Calculated properties

crystal	symmetry	case	theory	remark	result
Sr2CuF6	Cmce	neutral Sr vacancy, 36-atom cell	DFT-PBEsol	-	largest local spin magnetic moment μ_spin 0.368 Bohr magnetons
CdGeO3 perovskite	Pnma	Si substituting for Ge, 1 in 8	DFT (r2SCAN)	-	substitution energy E_sub -2.60 eV
Na2AcYSe4	P2/m	Cd substituting for Na (site 1 of 2), 1 in 8	hybrid DFT (HSE06)	-	substitution energy E_sub 2.66 eV
Ag₄In₂SbAsSe₈	Cm	-	DFT-PBEsol	doubtful	harmonic average of the effective mass of holes over crystal directions 0.691 m0
Co₄PdSe₈	I4̄m2	zinc incorporated on the cobalt sublattice, 1 in 8	DFT (r2SCAN)	-	electronic density of states near the Fermi level (within about 0.4 eV) 0.555 states/eV per atom
FePd₆Zn₅	C2/m	(100) slab, 6.5 Å film	BEEF-vdW	-	magnetic moment 0.29 μB/atom
stannite Ag₂ZnSnS₄	-	titanium incorporated on the tin sublattice, 1 in 4	SevenNet-l3i5 (machine-learned potential)	-	substitution energy E_sub -2.28 eV
K₂Na₂PdPtAs₄	C2/m	-	GW (G0W0@r2SCAN)	-	calculated band gap 0.71 eV
Rb2TeO2F4	I4/m	Cs substituting for Rb, 1 in 8	hybrid DFT (HSE06)	-	calculated max. energy gap near EF 5.392 eV; calculated ε(lowest unoccupied) − ε(highest occupied) 5.392 eV
YAG (Y3Al5O12)	Ia-3d	Zr substituting for Y, 1 in 12	DFT-PBEsol	-	net spin magnetization integrated over the cell 1 Bohr magnetons; largest local spin magnetic moment μ_spin 0.382 Bohr magnetons
FeCo₂Ga	Fm3̄m	gold incorporated on the iron sublattice, 1 in 8	DFT (r2SCAN)	doubtful	net spin magnetization integrated over the cell 39.23 Bohr magnetons
Ba₃OS₂	P3̄m1	neutral oxygen vacancy, 24-atom cell, from the pure elements	MACE-MPA-0 (machine-learned potential)	-	formation enthalpy 5.14 eV